In4AlGaN6 [Pm] (+2% uniaxial strain along [100]) was studied in GFN1-xTB (tight binding), where its lowest optical phonon at the zone centre (negative if imaginary) equals 61.85 cm⁻¹.